Simulation summary

GW (G₀W₀@HSE06) gives monoclinic Pb5ZnSe6 (C2/m) (under uniaxial strain of +3% in the [001] direction) a calculated band gap of 0.97 eV.
rVV10 gives orthorhombic C3H3BrO2 (Cmc2_1) an onset of strong absorption (10 per μm) of 2.775 eV, a reflectance at 589 nm of 14.10 %, a refractive index at 589 nm of 2.203, an extinction coefficient at 589 nm of 0.000, a refractive index at 193 nm of 1.604 and an extinction coefficient at 193 nm of 0.284.
PET-OMAD-S (machine-learned potential) gives monoclinic ordered K2Na0.5Li0.5BP2 (Cm) a volume of 25.2 Å³/atom.
r²SCAN gives cubic HfB12 (hafnium dodecaboride) (Fm-3m) a formation energy of -0.20 eV/atom.